Simulation summary

| crystal | symmetry | functional | average volume per atom [Å^3/atom] |
|---|---|---|---|
| Zr4AgCu | C2/m | r2SCAN | 20 |